(101)-oriented alpha-cristobalite SiO2 with 4.9 Q3 Si-OH surface sites per nm², band of the bend of OH bonded to Si (mixed with the rock of CH3 bonded to C; the higher in wavenumber of 2 such; one mode per cell) at the reacting site after the step O-HfCl3* + tBuOH → O-HfCl2(OtBu)* + HCl (earlier: HfCl4 binds at O-H and loses Cl as HCl), 1.6 nm² cell / DFT (PBEsol) (remark: such values missed their lab check in r2SCAN+rVV10; the product may have lower forms) / harmonic wavenumber 1061 cm-1
Ge, Li–Si complex (Li_i–Si_Ge), at the measured lattice, charge +1, C2v symmetry, local vibrational mode: the 2nd highest of 6 / RPBE / harmonic wavenumber (64-site cell, one k-point) 391 cm-1
4H-SiC [P63mc], Mg on Si's site next to interstitial F, 4H polytype, charge 0, Cs symmetry, local vibrational mode: the highest of 6, mostly of atoms other than the defect's F and Mg / RPBE at r2SCAN's lattice (remark: may lie within the host's longitudinal optical band) / harmonic wavenumber 962 cm-1
Ru(0001), with a quarter layer of O in hcp hollows (2×2), gain peak (mostly the C-H stretch of CH3 bonded to N; the higher in wavenumber of 2 such) in the infrared difference spectrum (after less before, reacting groups only, field normal to the surface, 20 cm-1 line width) of the step SiMe3(NMe2) → SiMe3* + NMe2*, 1.0 nm² cell / r2SCAN+rVV10 (remark: such values missed their lab check in r2SCAN+rVV10; the product may have lower forms) / harmonic wavenumber 2981 cm-1